Computed values

## intermetallic ZrIrBi [F-43m]
r2SCAN + spin-orbit coupling results
remark: The undoped crystal's own electrons and holes change the coefficient by 10 μV/K or more up to 10¹⁸ per cm³ at 600 K and up to 10¹⁹ at 900 K, and the second set's often at heavier doping and lower temperature too. Those values, of which some even have their sign reversed, hang on the gap, and on giving electrons and holes the same relaxation time. HSE06 gives these bands a gap of 0.77 eV
n$_{i}$(300 K): 1.2e+15 per cm³
n$_{i}$(600 K): 2.3e+17 per cm³
n$_{i}$(900 K): 2e+18 per cm³

## zinc tungsten oxide (ZnWO$_{4}$) [P2$_{1}$/c]
r2SCAN + spin-orbit coupling results
remark: The undoped crystal's own electrons and holes change the coefficient by 10 μV/K or more up to 10¹⁸ per cm³ at 900 K, and the second set's often at heavier doping and lower temperature too. Those values hang on the gap, and on giving electrons and holes the same relaxation time. r2SCAN usually makes a gap too narrow. HSE06 gives these bands a gap of 2.03 eV
n$_{i}$(600 K): 1.8e+15 per cm³
n$_{i}$(900 K): 1.3e+17 per cm³

## MgCdTeSe [R3m]
r2SCAN + spin-orbit coupling results
n$_{i}$(900 K): 7e+15 per cm³

## gallium telluride (GaTe) [R3m]
r2SCAN + spin-orbit coupling results
remark: The undoped crystal's own electrons and holes change the coefficient by 10 μV/K or more up to 10¹⁸ per cm³ at 600 K and up to 10¹⁹ at 900 K, and the second set's often at heavier doping and lower temperature too. Those values hang on the gap, and on giving electrons and holes the same relaxation time. r2SCAN usually makes a gap too narrow. HSE06 gives these bands a gap of 0.87 eV
n$_{i}$(300 K): 2.3e+14 per cm³
n$_{i}$(600 K): 1.3e+17 per cm³
n$_{i}$(900 K): 1.5e+18 per cm³